First-principles data

free-standing (112) slab of tetragonal (P42/nmc) Hf$_{0.5}$Zr$_{0.5}$O$_{2}$ with 8 cation layers, indexed on a 3.6 × 3.6 × 5.2 Å cell, Hf and Zr in alternate planes, 2×1 cell, bare
functional: r²SCAN+rVV10
remark: not checked against measurements; it may have no barrier to the lower form; only metastable
mean cation–O bond length for 2-coordinate O at the surface: 2.03 Å
average Bader charge of 2-fold coordinated surface O: -1.26 e
mean cation–O bond length for 3-coordinate O at the surface: 2.11 Å
average Bader charge of 3-fold coordinated surface O: -1.31 e

a free-standing (001) film of 8 cation layers cut from polar orthorhombic (Pca21) ZrO2, polar axis c, bare, faces named by its polarization as cut
functional: r²SCAN+rVV10
remark: not checked against measurements; the film left that phase as it relaxed, and what it became depends on the search
mean d(M–O_2c) at the P⁺ surface: 2.04 Å
mean Bader charge of 2-coordinate oxygen at the positively polarised face: -1.27 e
mean d(M–O_3c) at the P⁺ surface: 2.07 Å
mean Bader charge of 3-coordinate oxygen at the positively polarised face: -1.30 e
mean d(M–O_4c) at the P⁺ surface: 2.25 Å
mean Bader charge of 4-coordinate oxygen at the positively polarised face: -1.37 e